ScInAl₂N₄ in P4/mmm by DFT-PBE (remark: doubtful) => electron effective mass m* 0.29 mₑ
antimonselite (Sb₂Se₃), biaxially strained by +3% in the (100) plane, cell otherwise fixed by PBE+D3(BJ) => electron effective mass m* 0.29 mₑ [measured: unstrained Sb2Se3 (Pnma): electron mass 2.2 m_e]
Sn₄S₇Se in Pm by PBE+D3(BJ) (remark: doubtful) => electron effective mass m* 0.36 mₑ
Li8PbO6 in R-3, at 2.5 GPa by vdW-DF-cx => electron effective mass m* 0.69 mₑ